Computed values

| Crystal | Space group | Method | Remark | E_f [eV per atom] |
|---|---|---|---|---|
| SbB₂N₃ | C2/m, #12 | LDA | doubtful: it includes the strain energy of another functional's geometry | -0.6 |